First-principles data

initially pristine wurtzite ZnO(10-10) with HBr adsorbed at 6.0 nm⁻², A = 1.34 nm² per surface cell; r2SCAN+rVV10 (remark: a rebuilt layer, which a real surface needn't reach); highest occupied level of the slab's upper half (relative to vacuum): -7.19 eV; lowest unoccupied level of the slab's upper half (relative to vacuum): -6.06 eV
HCl-exposed a-HfO2 (initially 6.7 OH/nm²), HCl uptake 5.0 nm⁻², A = 1.20 nm² per surface cell; r2SCAN+rVV10 (remark: a rebuilt layer, which a real surface needn't reach; one patch of a glass that a learned potential made); highest occupied level of the slab's upper half (relative to vacuum): -7.62 eV; lowest unoccupied level of the slab's upper half (relative to vacuum): -3.05 eV
4H-SiC(0001), with one OH on each top Si atom, after replacing 6.1 OH per nm² by F, 0.98 nm² cell; HSE06//r2SCAN+rVV10 (remark: on the hexagonally stacked one of this polytype's two terraces; r2SCAN+rVV10 missed its lab check on level shifts; the starting surface has a lower form); highest occupied level of the slab's upper half (relative to vacuum): -7.35 eV; lowest unoccupied level of the slab's upper half (relative to vacuum): -3.83 eV
HBr-covered AlN(10-10) (9.7 HBr/nm², initially bare), A = 0.93 nm² per surface cell; r2SCAN+rVV10 (remark: a rebuilt layer, which a real surface needn't reach); highest occupied level of the slab's upper half (relative to vacuum): -7.66 eV; lowest unoccupied level of the slab's upper half (relative to vacuum): -3.57 eV
initially bare β-Si3N4(10-10), after replacing 2 N by 3 O at 2.3 places per nm², 1.32 nm² cell; r2SCAN+rVV10 (remark: a rebuilt layer, which a real surface needn't reach); highest occupied level of the slab's upper half (relative to vacuum): -6.96 eV; lowest unoccupied level of the slab's upper half (relative to vacuum): -3.17 eV
HBr-covered InP(110) (4.1 HBr/nm², initially bare), A = 1.47 nm² per surface cell; r2SCAN+rVV10 (remark: this method missed its lab check on level shifts); highest occupied level of the slab's upper half (relative to vacuum): -6.53 eV; lowest unoccupied level of the slab's upper half (relative to vacuum): -4.95 eV
Cl-substituted a-Al2O3 (initially bare, 5.4 O nm⁻² replaced, 2 Cl for each), A = 1.11 nm² per surface cell; HSE06//r2SCAN+rVV10 (remark: a rebuilt layer, which a real surface needn't reach; one patch of a glass that a learned potential made); highest occupied level of the slab's upper half (relative to vacuum): -8.83 eV; lowest unoccupied level of the slab's upper half (relative to vacuum): -3.16 eV
HCl-covered rutile SnO2(110) (7.0 HCl/nm², initially bare), A = 1.29 nm² per surface cell; HSE06//r2SCAN+rVV10 (remark: a rebuilt layer, which a real surface needn't reach; sensitive to the slab's thickness); highest occupied level of the slab's upper half (relative to vacuum): -8.09 eV; lowest unoccupied level of the slab's upper half (relative to vacuum): -5.69 eV
bare anatase TiO2(101), 1.16 nm² cell; HSE06//r2SCAN+rVV10; highest occupied level of the slab's upper half (relative to vacuum): -8.47 eV; lowest unoccupied level of the slab's upper half (relative to vacuum): -4.59 eV
OH-terminated a-SiO2 (rearranged) after substitution of F for 2.8 OH per nm², A = 1.45 nm² per surface cell; r2SCAN+rVV10 (remark: one patch of a glass that a learned potential made); highest occupied level of the slab's upper half (relative to vacuum): -8.70 eV; lowest unoccupied level of the slab's upper half (relative to vacuum): -2.18 eV
a rearranged form of amorphous InGaZnO4 with OH, after replacing 5.2 OH per nm² by Br, 1.16 nm² cell; r2SCAN+rVV10 (remark: a rebuilt layer, which a real surface needn't reach; one patch of a glass that a learned potential made); highest occupied level of the slab's upper half (relative to vacuum): -7.26 eV; lowest unoccupied level of the slab's upper half (relative to vacuum): -5.16 eV
fluorinated MgO(111), with 13.1 bridging F per nm², after replacing 3.3 O per nm² by 2 F each, 0.92 nm² cell; HSE06//r2SCAN+rVV10 (remark: a rebuilt layer, which a real surface needn't reach); highest occupied level of the slab's upper half (relative to vacuum): -8.68 eV; lowest unoccupied level of the slab's upper half (relative to vacuum): -1.90 eV
Si(110), with one H on each top Si atom, after replacing 7.2 H per nm² by Cl, 1.25 nm² cell; r2SCAN+rVV10 (remark: this method missed its lab check on level shifts); highest occupied level of the slab's upper half (relative to vacuum): -5.87 eV; lowest unoccupied level of the slab's upper half (relative to vacuum): -4.70 eV
initially bare Si0.5Ge0.5(100), with buckled dimers (p(2×2)), after adsorbing 4.9 HF per nm², 1.23 nm² cell; r2SCAN+rVV10 (remark: a rebuilt layer, which a real surface needn't reach; one random arrangement of the alloy; this method missed its lab check on level shifts); highest occupied level of the slab's upper half (relative to vacuum): -5.82 eV; lowest unoccupied level of the slab's upper half (relative to vacuum): -4.25 eV
initially bare bixbyite In2O3(111), after replacing 5.1 O per nm² by 2 Cl each, 1.78 nm² cell; HSE06//r2SCAN+rVV10 (remark: a rebuilt layer, which a real surface needn't reach); highest occupied level of the slab's upper half (relative to vacuum): -8.56 eV; lowest unoccupied level of the slab's upper half (relative to vacuum): -5.18 eV
initially clean bixbyite Y2O3(111) after adsorption of 3.1 HCl/nm², A = 1.94 nm² per surface cell; r2SCAN+rVV10 (remark: a rebuilt layer, which a real surface needn't reach); highest occupied level of the slab's upper half (relative to vacuum): -6.29 eV; lowest unoccupied level of the slab's upper half (relative to vacuum): -1.74 eV